Computed values

With r²SCAN+rVV10, we obtain for an anatase TiO₂ supercell of 16 formula units with 1 La and 1 V substituting for Ti (most stable configuration found, fully relaxed cell, P1 symmetry, ideal anatase axes with a ≤ b) (remark: not checked against measurements; includes local shifts around the defects) a site-averaged Ti polar displacement δa of 0.003 angstrom, an average polar displacement of Ti along b of 0.000 angstrom and an average polar shift of Ti in the c direction of 0.051 angstrom. With r²SCAN+rVV10, we obtain for the reaction Ca(NMe2)* + F* + Ga(NMe2)3(g) → Ca(NMe2)2* + GaF(NMe2)2(g) at a top Ca atom (originally bonded to 7 F) on (111) surface of CaF₂ (in-plane supercell area: 1.52 nm2) (remark: not checked against measurements; a state may be metastable) a ΔE of ligand uptake of 1.44 eV. Calculations on Al(CH3CH(CH2)CH3)3 adsorbed on Al-terminated RuAl(100) precovered with 6.2 CO per nm² (1.61 nm² cell) with r²SCAN+rVV10//rev-vdW-DF2 (remark: the same calculation in rev-vdW-DF2 missed its lab check on clean surfaces; the layer rearranges into a higher form than its reference, and a lower one may exist; an adsorbed state may be short-lived) yield an Ead (negative = bound) of -1.82 eV. Calculations on vanadium at the Li position in ferroelectric lithium niobate with DD-RSH-CAM (remark: less sure for a partly filled d or f shell; this method missed its lab check) yield a transition level (3+/4+) above Ev of 2.10 eV, a transition level (3+/4+) below Ec of 4.09 eV, a triple donor level (2+/3+) above Ev of 2.85 eV, a triple donor level (2+/3+) below Ec of 3.34 eV, a double donor level (+/2+) above Ev of 4.60 eV and a double donor level (+/2+) below Ec of 1.59 eV.